Simulation summary

crystal & space group & system & functional & remark & ΔP_min, lowest principal value of the transition-state elastic dipole tensor less the orientational average of the ground-state one (P > 0 for expansion) [eV] & ΔP2 (ΔP1 ≤ ΔP2 ≤ ΔP3), principal values of the saddle-point elastic dipole minus the orientation-averaged ground-state dipole, positive = expansive [eV] & largest eigenvalue of ΔPij = Pij(saddle) − ⟨Pij(ground state)⟩ averaged over orientations (positive for lattice expansion) [eV] \\
\hline
monoclinic HfO2 & P21/c & Hf-vacancy-assisted migration of Hf-site Ti, path: the lowest for long-range travel along one line, charge -4 & PBEsol & a rival form or path lies close; not checked against measurements & -5.2 & 5.3 & 9.5 \\
monoclinic ZrO2 & - & Zr-vacancy-assisted migration of Zr-site Ti, path: the lowest for long-range travel along one line, charge -4 & PBEsol & a rival form or path lies close; not checked against measurements & -5.1 & 7.0 & 8.9 \\